Simulation summary

Compound	System	Functional	Average Ce–O(hydroxide) bond length [angstrom]	Ce–water bond distance (avg.) [angstrom]	Mean number of H-bonds donated by the solute to the outer waters	Average number of solute–outer water hydrogen bonds with the solute as acceptor
[Ce(OH)(H$_{2}$O)$_{7}$]³⁺ in aqueous solution	dodecahedral, singlet	B3LYP-D4/C-PCM with 12 explicit outer waters	2.075	2.490	13.5	2